First-principles data

Calculations on the rutile SnO2 (100) surface (11.9 Å thick) with RPBE yield an E_surf of 0.84 J m-2. With PBE, we obtain for the Ru2CSi (100) surface [P2_1] (8.8 Å thick) (remark: doubtful: it includes the strain energy of another functional's geometry) an E_surf of 1.94 J m-2. Calculations on the ordered Mg0.25Cd0.25Zn0.5O (010) surface [Cm] (8.3 Å thick) with PBEsol yield an E_surf of 1.00 J m-2. Calculations on the LiLaVO4 (100) surface [P4/nmm] (3.8 Å thick) with PBE yield an E_surf of 0.66 J m-2. Calculations on the ordered In0.25Ga0.5Al0.25P (010) surface [Cm] (9.8 Å thick) with PET-OMat-S (machine-learned potential) yield an E_surf of 0.63 J m-2. Calculations on the L12 FeNi3 (111) surface (8.1 Å thick) with PBEsol yield an E_surf of 2.35 J m-2. With PBE, we obtain for the (100) surface of WMoN2 [Imm2] (8.6 Å film) an E_surf of 1.78 J m-2. With PBEsol+D3(BJ), we obtain for the 2H-ZnS (10-10) surface (10.0 Å thick) (remark: doubtful: it includes the strain energy of another functional's geometry) an E_surf of 0.70 J m-2. With PBEsol, we obtain for the Ni3Sn (100) surface [Pmmn] (4.2 Å thick) an E_surf of 1.63 J m-2. With LDA, we obtain for the ordered Zr0.5Ti0.5N (10-10) surface [R-3m] (4.5 Å thick) an E_surf of 3.23 J m-2. Calculations on the Li2CuO2 (010) surface [Immm] (3.7 Å thick) with SevenNet-l3i5 (machine-learned potential) yield an E_surf of 0.54 J m-2. With PBE, we obtain for the (100) surface of IrO2 [P42/mnm] (4.5 Å film) an E_surf of 1.76 J m-2. With PBEsol, we obtain for the (11-20) surface of MnNbAs2 [P-3m1] (5.1 Å film) an E_surf of 1.63 J m-2. With PBE, we obtain for the (001) surface of HfZr2N3 [I4/mmm] (20.6 Å film) an E_surf of 1.52 J m-2. Calculations on the δ-HfN (001) surface (13.5 Å thick) with PBEsol yield an E_surf of 1.70 J m-2. With SevenNet-0 (machine-learned potential), we obtain for the HfZrNbN3 (11-20) surface [P3m1] (9.5 Å thick) an E_surf of 1.90 J m-2. Calculations on the Ti3MoN2 (010) surface [Imm2] (8.3 Å thick) with PET-OMat-S (machine-learned potential) yield an E_surf of 1.79 J m-2. Calculations on the PtGe2 (010) surface [Pnnm] (12.4 Å thick) with SevenNet-0 (machine-learned potential) yield an E_surf of 0.79 J m-2. Calculations on the BAlN2 (100) surface [Pmn2_1] (9.9 Å thick) with PET-MAD-S 1.6 (machine-learned potential) yield an E_surf of 0.87 J m-2. Calculations on the Rh2Cu3Al5 (010) surface [Cm] (8.2 Å thick) with r²SCAN (remark: doubtful: it includes the strain energy of another functional's geometry) yield an E_surf of 1.69 J m-2. With PBE+D4, we obtain for the CaCdF4 (11-20) surface [R-3m] (3.8 Å thick) an E_surf of 0.61 J m-2. Calculations on the Zr2Si (101) surface [I4/mcm] (10.3 Å thick) with PBE (remark: doubtful: it includes the strain energy of another functional's geometry) yield an E_surf of 1.97 J m-2. Calculations on the YSc2In3N6 (100) surface [C2/m] (4.9 Å thick) with PBEsol yield an E_surf of 2.32 J m-2. Calculations on the (010) surface of Al2In2BP5 [Cm] (3.8 Å film) with LDA (remark: doubtful: it includes the strain energy of another functional's geometry) yield an E_surf of 0.69 J m-2. Calculations on the ordered Cd0.5Zn0.5S0.5Se0.5 (11-20) surface [P3m1] (4.1 Å thick) with PET-OMat-S (machine-learned potential) yield an E_surf of 0.24 J m-2. With LDA, we obtain for the Ca2Y2CAs2 (11-20) surface [P-6m2] (8.3 Å thick) (remark: doubtful: it includes the strain energy of another functional's geometry) an E_surf of 0.94 J m-2. Calculations on the (110) surface of PbSnS2 [Pmc21] (11.9 Å film) with PBE yield an E_surf of 0.15 J m-2. Calculations on the wurtzite BN (11-20) surface (8.9 Å thick) with non-SCC DFTB+LJ (tight binding) yield an E_surf of 1.48 J m-2. With LDA, we obtain for the TiMoSi2 (010) surface [P2_1/m] (4.0 Å thick) an E_surf of 2.20 J m-2. With PBEsol, we obtain for the (11-20) surface of NiMoP2 [P63/mmc] (6.6 Å film) an E_surf of 2.21 J m-2. Calculations on the tetragonal MoB (110) surface (4.4 Å thick) with PBEsol yield an E_surf of 3.07 J m-2. Calculations on the ordered ZnS0.4Se0.4Te0.2 (100) surface [Imm2] (8.0 Å thick) with MACE-MPA-0 (machine-learned potential) yield an E_surf of 0.27 J m-2.